| Compound | Case | Theory | Remark | Result |
|---|---|---|---|---|
| the reaction POF3* → PF3* + O* on Ru(0001) | - | rev-vdW-DF2 | not checked against measurements | reaction energy for separately adsorbed reactants and products -1.16 eV |
| reaction Ti(CH3)(Cp)* → Ti(Cp)* + CH3* on Si-terminated TiSi(210) (axes b < c < a) | - | r2SCAN+rVV10//rev-vdW-DF2 | this method puts whole depositions too far uphill | reaction energy for separately adsorbed reactants and products 0.57 eV |
| CHCHCH(ads) → CHCHC(ads) + H(ads) on Ni-terminated δ-Ni2Si(100) (axes b < a < c) | - | RPBE//rev-vdW-DF2 | not checked against measurements | reaction energy for separately adsorbed reactants and products 0.30 eV |
| bond scission of adsorbed CH3C(CH2)CH3 that gives CH3C(CH2)CH2* and H* on molybdenum (111) | - | RPBE//rev-vdW-DF2 | not checked against measurements | reaction energy for separately adsorbed reactants and products -0.40 eV |
| GaN(0001) surface with spectator H adatoms away from the reaction site | reaction NH2* + H* → NH3(g) (recombinative desorption) at two neighbouring top atoms (B-NH2 and Ga-H), 3/4 ML H, 1.05 nm² supercell | rev-vdW-DF2//r2SCAN+rVV10 | not checked against measurements; the reference surface relaxed to a lower form | reaction energy with products at infinite separation 1.86 eV; reaction energy with products still adsorbed 0.69 eV; desorption energy of the volatile product 1.17 eV |
| amorphous ZrSiO4 | reaction Zr-O + H2O → Zr-OH + H-O of one molecule with one Zr-O bond, at one 1.99 Å bond picked as typical, with the attacked Zr bonded to 8 O, and the leaving O to 1 Si and 1 Zr at an angle of 160° to the bond | rev-vdW-DF2 on r2SCAN+rVV10 geometries | the same calculation in r2SCAN+rVV10 missed its lab check on reaction energies; a learned potential made the glass; other bonds change too; the search is unsure in glasses with a metal; the attacked bond doesn't fully break | reaction energy relative to the gas-phase molecule and the pristine glass (negative = exothermic) 0.99 eV |
| amorphous SiO2 with 4.1 OH per nm² | reaction OH* + benzotriazole → C6H4N3* + H2O, 1.45 nm² cell | HSE06-D3(BJ)//r2SCAN+rVV10 | not checked against measurements; one patch of a glass that a learned potential made; the slab has a lower form | reaction energy from the separated reactants to the adsorbed products -0.47 eV; E(separated products) − E(separated reactants) 0.10 eV; ΔE_des (gaseous product) 0.57 eV |
| WOF4* + Si* -> WOF3* + SiF* step on the Si-terminated tetragonal WSi2(112) slab | - | optB88-vdW//rev-vdW-DF2 | this method puts whole depositions too far uphill; the surface itself rearranges | reaction energy for separately adsorbed reactants and products -1.68 eV |
| reaction TiCpCl2* + AlH(CH3)2Cl* → TiHCpCl2* + Al(CH3)2Cl* on Al-terminated Al3Ti(110) | - | rev-vdW-DF2 | this method puts whole depositions too far uphill; an adsorbate has partly split | reaction energy for separately adsorbed reactants and products 0.06 eV |
| MoSi2(10-11) surface reaction SiF2I2* → SiFI2* + F* (hexagonal crystal structure, Si-terminated slab) | - | r2SCAN+rVV10//rev-vdW-DF2 | not checked against measurements; an adsorbate has partly split | reaction energy for separately adsorbed reactants and products -0.67 eV |
| the reaction SiHF2* → SiF2* + H* on Rh(111) | - | optB88-vdW//rev-vdW-DF2 | not checked against measurements | reaction energy for separately adsorbed reactants and products -0.90 eV |
| otherwise clean Si0.75Ge0.25(001)-2×1, strained to the lattice of Si (−1.0%) | reaction H* + H* → H2(g) (recombinative desorption) at the two atoms of one dimer (Si-H and Si-H), 2.36 nm² cell | RPBE//r2SCAN+rVV10 | not checked against measurements; one random arrangement of the alloy | reaction energy with products at infinite separation 1.59 eV; reaction energy with products still adsorbed 1.61 eV; desorption energy of the volatile product -0.02 eV |
| the reaction cyclo[CH(O)CHCHCHCHCH]* → cyclo[CCHCH(O)CHCHCH]* + H* on Ir(111) | - | rev-vdW-DF2 | not checked against measurements | reaction energy for separately adsorbed reactants and products 0.54 eV |
| on Pt(111), the step Pt(CH3C(O)CHC(CH2)O)(a) → Pt(a) + CH3C(O)CHC(CH2)O(a) | - | optB88-vdW//rev-vdW-DF2 | this method puts whole depositions too far uphill | reaction energy for separately adsorbed reactants and products 0.63 eV |
| reaction Ni(CH3NC(CH3)NCH2)(Me-amd)* → Ni(Me-amd)* + CH3NC(CH3)NCH2* on Al/Ni-terminated NiAl(110) | Me-amd: N,N'-dimethylacetamidinate | RPBE//rev-vdW-DF2 | this method puts whole depositions too far uphill | reaction energy for separately adsorbed reactants and products -0.80 eV |
| amorphous HfO2 surface with an OH density of 6.7 nm⁻² | reaction [C2H5O]* + MoCl5 → Cl* + [C2H5O]MoCl4 at a full inhibitor layer of ethanol (bound by EtOH + OH* → C2H5O* + H2O; 5.9 per nm²), less one molecule per cell,, 1.19 nm² supercell | r2SCAN+rVV10 | not checked against measurements; one patch of a glass that a learned potential made; the separated products may be too high | E(separated products) − E(separated reactants) -0.90 eV |